hydroxylated α-Al2O3(0001), with 15.3 bridging OH per nm², Al atom (bonded to 3 C, and to O of the surface) of intact adsorbed AlMe3, coverage 0.73 per nm² | r2SCAN+rVV10 | distance from Al to its nearest bonded C neighbour: 1.99 angstrom | Al-C bond length (max): 2.00 angstrom | adsorbate–surface Al–O bond length: 1.93 angstrom | height z (z = 0 at the top heavy atom of the adsorbate-free surface): 2.1 angstrom
clean amorphous InGaZnO4, Al atom (bonded to 3 C, and to O of the surface) of intact adsorbed AlEt3, adsorbed at an areal density of 0.86/nm² | r2SCAN+rVV10 (remark: one small patch, and a learned potential made the glass; at best metastable, as a reacted form is lower) | distance from Al to its nearest bonded C neighbour: 1.95 angstrom | Al-C bond length (max): 2.28 angstrom | adsorbate–surface Al–O bond length: 1.82 angstrom | height z (z = 0 at the top heavy atom of the adsorbate-free surface): 0.2 angstrom
Ru(0001) with a quarter monolayer of atomic oxygen adsorbed at hcp hollows in a (2×2) arrangement, Al atom (bonded to 2 C, and to O and Ru of the surface) of intact adsorbed AlMe3, adsorbed at an areal density of 0.99/nm² | r2SCAN+rVV10 (remark: partly dissociated, with a bond stretched by over 18%; at best metastable, as a reacted form is lower) | distance from Al to its nearest bonded C neighbour: 1.95 angstrom | Al-C bond length (max): 2.14 angstrom | adsorbate–surface Al–O bond length: 1.86 angstrom | adsorbate–surface Al–Ru bond length: 2.61 angstrom | height z (z = 0 at the top heavy atom of the adsorbate-free surface): 1.0 angstrom